1. pyrite-type silica: DFT (r2SCAN) modulus of rigidity (G) 243 GPa, modulus of elasticity in tension 592 GPa; vs measured: SiO2 (amorphous): Young's modulus 70 GPa (bulk); SiO2 (amorphous, vitreous): shear modulus 31 GPa (298 K)
2. Fe<sub>5</sub>Ge<sub>2</sub> in R-3m: r2SCAN+rVV10 modulus of rigidity (G) 63 GPa, modulus of elasticity in tension 166 GPa
3. Y<sub>2</sub>NiSn<sub>6</sub> in Amm2: DFT (r2SCAN) modulus of rigidity (G) 44 GPa, modulus of elasticity in tension 109 GPa
4. Cu<sub>3</sub>SbTe<sub>4</sub> in I-42m: r2SCAN+rVV10 modulus of rigidity (G) 21 GPa, modulus of elasticity in tension 56 GPa
5. Ti<sub>4</sub>GaC<sub>3</sub> MAX phase: DFT (r2SCAN) modulus of rigidity (G) 149 GPa, modulus of elasticity in tension 353 GPa
6. FeCo<sub>8</sub> in I4/mmm: DFT (r2SCAN) modulus of rigidity (G) 109 GPa, modulus of elasticity in tension 277 GPa
7. Cu<sub>2</sub>VO<sub>5</sub> in P2<sub>1</sub>/c: r2SCAN+U+rVV10 modulus of rigidity (G) 32 GPa, modulus of elasticity in tension 81 GPa
8. Cu3Au-type MnNi<sub>3</sub>: DFT (r2SCAN) modulus of rigidity (G) 100 GPa, modulus of elasticity in tension 256 GPa